| Compound | Space group | Case | Theory | d(Cr–O) to the closest O atom [Å] | Spring constant for stretching between chromium and the closest oxygen atom [eV/Å²] | Interatomic distance r_Cr–O (2nd nearest O) [Å] | Cr–O stretching force constant for the 2nd nearest O atom [eV/Å²] | Separation between chromium and its 3rd closest neighbouring oxygen atom [Å] | Cr–O bond-stretching force constant k (3rd closest O atom) [eV/Å²] |
|---|---|---|---|---|---|---|---|---|---|
| monoclinic hafnium(IV) oxide | P2_1/c, monoclinic | Cr substitutional on Hf (CrHf), net charge: -1, number of unpaired electrons: 3 | r2SCAN meta-GGA | 1.92 | 7.6 | 1.95 | 6.7 | 2.03 | 2.3 |